Computed values

At the TASK level, GeSi2 (Imma) (+1% uniaxial strain along [010], other dimensions held) shows a computed minimum direct energy gap of 1.545 eV.
According to optB88-vdW, Mg3BN3 (P4/mmm) (+0.8% biaxial strain in the (001) plane) (remark: doubtful: the gap is so narrow that the bands may be crossed or inverted) has a computed minimum direct energy gap of 0.352 eV.
According to DFT-HSE06, zirconium titanium oxide (ZrTi2O6) (Cm) (pressurized to 2.5 GPa) has a computed minimum direct energy gap of 4.764 eV.
At the DFT-HSE06 level, LiSb3O4Cl2 (Amm2) shows a computed minimum direct energy gap of 3.489 eV.